First-principles data

## parallel bilayer of MgCl2 on GaS in AbbA AbC stacking, anion positions in capital letters, lowest plane first, strained to remove the lattice mismatch
HSE06-D3(BJ) on r2SCAN+rVV10 geometries results
remark: not checked against measurements; sensitive to the layer spacing, which this method didn't relax
E − E(AbbA BcA): 65.91 meV per unit cell